beta-PbO2 [P4_2/mnm], +1.6% uniaxial strain along [110], other dimensions held by PET-OMat-S (machine-learned potential) -> lowest zone-centre optic mode frequency (negative when imaginary) -55.23 cm^-1
HfNiSi [F-43m] by RPBE -> lowest zone-centre optic mode frequency (negative when imaginary) 231.1 cm^-1
Al1 In2 N3 [P3m1] by DFT (PBE) -> lowest zone-centre optic mode frequency (negative when imaginary) 48.96 cm^-1
K1 O2 Sc1 [R-3m], -3% uniaxial strain along [1-100] by DFT-LDA -> lowest zone-centre optic mode frequency (negative when imaginary) 139.5 cm^-1
Ca1 Co1 O1 S1 [Cmcm] by MACE-MPA-0 (machine-learned potential) -> lowest zone-centre optic mode frequency (negative when imaginary) -108.4 cm^-1
pyrochlore La2Ti2O7, -1% biaxial strain in the (001) plane by r2SCAN meta-GGA -> lowest zone-centre optic mode frequency (negative when imaginary) -83.36 cm^-1
Fe1 Mn1 [P4/mmm] by DFT (PBEsol) (remark: doubtful) -> lowest zone-centre optic mode frequency (negative when imaginary) 163.8 cm^-1
Cu1 Mg2 O4 Zn1 [P4mm] by SevenNet-l3i5 (machine-learned potential) -> lowest zone-centre optic mode frequency (negative when imaginary) 111.7 cm^-1
Bi1 Cu1 O1 Se1 [P4/nmm], -3% biaxial strain in the (110) plane, other dimensions held by PET-OMat-S (machine-learned potential) -> lowest zone-centre optic mode frequency (negative when imaginary) 56.20 cm^-1
CuPt-ordered Ga0.5Al0.5As [R3m] by DFT-LDA -> lowest zone-centre optic mode frequency (negative when imaginary) 64.03 cm^-1
WZ InP by DFT (PBE) -> lowest zone-centre optic mode frequency (negative when imaginary) 52.43 cm^-1
Hf1 Si1 Sm1 [I4/mmm] by MACE-MPA-0 (machine-learned potential) -> lowest zone-centre optic mode frequency (negative when imaginary) 66.24 cm^-1
PdTe2 [P-3m1], +2% biaxial strain in the (0001) plane by MACE-MPA-0 (machine-learned potential) -> lowest zone-centre optic mode frequency (negative when imaginary) 54.16 cm^-1
B3 N2 P1 [Imm2], +3% shear strain between [001] and [100] by DFT (PBE) -> lowest zone-centre optic mode frequency (negative when imaginary) 368.0 cm^-1
Be1 S2 Zn1 [P3m1] by PBE+D3(BJ) -> lowest zone-centre optic mode frequency (negative when imaginary) 108.1 cm^-1
GeSi3C4 [Pmm2] by GFN1-xTB (tight binding) -> lowest zone-centre optic mode frequency (negative when imaginary) 188.9 cm^-1
Al1 Cd1 Zn1 [P4mm] by DFT (PBEsol) -> lowest zone-centre optic mode frequency (negative when imaginary) 37.54 cm^-1
2H-Si, +1% biaxial strain in the (10-10) plane, other dimensions held by DFT (PBEsol) -> lowest zone-centre optic mode frequency (negative when imaginary) 99.15 cm^-1
β′-AuZn, +4.5% shear strain between [001] and [110] by r2SCAN meta-GGA -> lowest zone-centre optic mode frequency (negative when imaginary) 118.1 cm^-1
CuPt-ordered In2PAs [R3m], -1% uniaxial strain along [0001] by GFN1-xTB (tight binding) -> lowest zone-centre optic mode frequency (negative when imaginary) 26.96 cm^-1
I1 Mg1 S2 Sc1 [I-4m2], on the lattice of MgScSe2I by DFT (PBE) (remark: doubtful) -> lowest zone-centre optic mode frequency (negative when imaginary) -149.6 cm^-1
Ge1 Nb1 O8 Zr2 [Pmm2] by SevenNet-0 (machine-learned potential) -> lowest zone-centre optic mode frequency (negative when imaginary) -130.2 cm^-1
hcp Nb by ADP (force field) (remark: doubtful: it relaxed to a cell whose proportions differ from the given one's by over 8%) -> lowest zone-centre optic mode frequency (negative when imaginary) 16.62 cm^-1
WMoTe4, sheet by SevenNet-0 (machine-learned potential) -> lowest zone-centre optic mode frequency (negative when imaginary) 30.39 cm^-1
As1 Si1 Ta1 [P4/nmm] by PET-OMAD-S (machine-learned potential) -> lowest zone-centre optic mode frequency (negative when imaginary) 103.5 cm^-1
Si1 Zr1 [Cmmm] by DFT (PBE) -> lowest zone-centre optic mode frequency (negative when imaginary) 104.8 cm^-1
K1 O5 V2 [Pmmn] by DFT (PBEsol) -> lowest zone-centre optic mode frequency (negative when imaginary) 76.39 cm^-1
Bi2 Sn3 [P-3m1] by DFT (PBE) -> lowest zone-centre optic mode frequency (negative when imaginary) 35.39 cm^-1
Li2SnN2 [P-3m1] by DFT (PBE) -> lowest zone-centre optic mode frequency (negative when imaginary) 240.1 cm^-1, average high-frequency dielectric constant 6.404, orientationally averaged refractive index in the long-wavelength limit 2.531, Δn (n_e − n_o) -0.320
I3 Pb1 Tl1 [Pm-3m] by PET-OMAD-S (machine-learned potential) -> lowest zone-centre optic mode frequency (negative when imaginary) -45.29 cm^-1
ordered Na0.5Li0.5TaSe3 [R32] by SevenNet-l3i5+D3(BJ) (machine-learned potential) -> lowest zone-centre optic mode frequency (negative when imaginary) -100.0 cm^-1
Cu2InAlO4 [P2/m] by DFT (PBE) -> lowest zone-centre optic mode frequency (negative when imaginary) 58.15 cm^-1